First-principles data

compound; space group; theory; binding energy of the lowest Q = 0 exciton [eV]; first bright exciton energy EX [eV]
tetragonal cesium cadmium oxide Cs2CdO2; I4/mmm; HSE06+BSE; 1.252; 2.504